{"compound": "Mg4CuO5", "space_group": "I4/m", "method": "HSEsol", "largest atomic spin magnetic moment [μ_B]": 0.772}
{"compound": "ZnFeNiO4", "space_group": "Imma", "method": "HSE06", "largest atomic spin magnetic moment [μ_B]": 1.857}